First-principles data

Q: What does DFT-r2SCAN give for a neutral vacant palladium site (site 3 of 5) in TaPd14Cu intermetallic (P4/mmm, No. 123) (32-atom simulation cell, with respect to the elemental phases)?
A: The defect formation energy is 1.52 eV.

Q: What does DFT-PBEsol give for the neutral copper interstitial in In2AlN3 (indium aluminum nitride) (Cm, No. 8) (36-atom simulation cell, with respect to the elemental phases)?
A: The defect formation energy is 3.49 eV.

Task: estimate the DFT-r2SCAN result for a neutral gallium antisite on the indium site (next to 2 As and 2 P) in ordered In0.6Ga0.4P0.2As0.8 (Cm, No. 8) (30-atom simulation cell, with respect to the elemental phases).
Answer: defect formation energy -0.05 eV

Q: What does DFT-r2SCAN give for a neutral vacant silicon site in LaAu2GaSi (lanthanum gold gallium silicide) (P4/nmm, No. 129) (40-atom simulation cell, with respect to the elemental phases)?
A: The defect formation energy is 1.69 eV.

Task: estimate the DFT-PBEsol result for the neutral oxygen self-interstitial in SiO2 (silicon(IV) oxide) (Cmc2_1, No. 36) (24-atom cell, O-rich growth conditions).
Answer: defect formation energy 1.80 eV

Task: estimate the r2SCAN+SOC result for a neutral vacant yttrium site in YPd7 intermetallic (Fm-3m, No. 225) (32-atom cell, Pd-rich growth conditions) (remark: doubtful: it includes the strain energy of another functional's geometry).
Answer: defect formation energy 0.87 eV

Q: What does DFT (LDA) give for a neutral H interstitial in CsK2ScP2O8 (P-3m1) (28-atom cell, from the pure elements) (remark: doubtful: it includes the strain energy of another functional's geometry)?
A: The defect formation energy is 2.29 eV.

Task: estimate the PET-OMat-S (machine-learned potential) result for a neutral vacant selenium site (site 3 of 6) in TaW3S2Se6 (Pm, No. 6) (24-atom simulation cell, with respect to the elemental phases) (remark: doubtful: it includes the strain energy of another functional's geometry).
Answer: defect formation energy 2.85 eV

Q: What does SG4 give for a neutral copper antisite on the titanium site (14-fold site) in ordered TiNiCuIn0.5Al0.5 (P-4m2, No. 115) (32-atom simulation cell, with respect to the elemental phases) (remark: doubtful: it includes the strain energy of another functional's geometry)?
A: The defect formation energy is 1.37 eV.

Task: estimate the DFT-HSE06 result for a neutral vacant niobium site in LaNb2Al4 intermetallic (I4/mmm, No. 139) (28-atom simulation cell, with respect to the elemental phases) (remark: doubtful: it includes the strain energy of another functional's geometry).
Answer: defect formation energy 2.59 eV

Task: estimate the DFT-HSE06 result for a neutral zinc antisite on the cadmium site (site 1 of 2) in ordered Cd0.75Zn0.25S0.5Se0.5 (Cmm2, No. 35) (32-atom simulation cell, with respect to the elemental phases) (remark: doubtful: it includes the strain energy of another functional's geometry).
Answer: defect formation energy -0.24 eV

Q: What does DFT-HSE06 give for a neutral Sr vacancy (8-fold site) in Sr2NiGe2 (C2/m) (30-atom cell, from the pure elements) (remark: doubtful: it includes the strain energy of another functional's geometry)?
A: The defect formation energy is 2.39 eV.

Q: What does DFT-PBEsol give for a neutral F vacancy (site 4 of 4) in TlCdZrF7 (Cmcm) (40-atom cell, from the pure elements) (remark: doubtful: a label or description may not fit the structure that was computed)?
A: The defect formation energy is 5.17 eV.

Q: What does DFT-HSE06 give for a neutral vacant aluminum site in YAu2Al3 intermetallic (P6/mmm, No. 191) (54-atom simulation cell, with respect to the elemental phases) (remark: doubtful: it includes the strain energy of another functional's geometry)?
A: The defect formation energy is 0.86 eV.

Task: estimate the DFT-r2SCAN result for the neutral barium self-interstitial in Ba2FeTaO6 (barium iron tantalate) (P4/mmm, No. 123) (30-atom simulation cell, with respect to the elemental phases) (remark: not the ground state).
Answer: defect formation energy 8.60 eV

Task: estimate the r2SCAN+D3(BJ)-ATM result for a neutral vacant tin site (site 4 of 8) in Au3Cu4InSn8 intermetallic (P3m1, No. 156) (48-atom simulation cell, with respect to the elemental phases).
Answer: defect formation energy 1.57 eV